First-principles data

Task: estimate the DFT-r2SCAN result for AuAgZn2In2 (P3m1).
Answer: calculated density 9.115 g/cm3, mean nearest-neighbor separation 2.724 Å, unit cell dimension a 4.411 Å, c-axis length 7.194 Å and average distance from the Zn site to the atoms in its nearest-neighbour shell 3.094 Å

Q: What does r2SCAN+D3(BJ) give for triclinic C14H10B2Cl4O4 (P-1)?
A: The calculated density is 1.667 g/cm3, the mean nearest-neighbor separation is 1.248 Å, the cell parameter along the b axis is 8.053 Å, the c-axis length is 8.351 Å and the average nearest-neighbor distance at the 2-coordinate B site is 1.483 Å.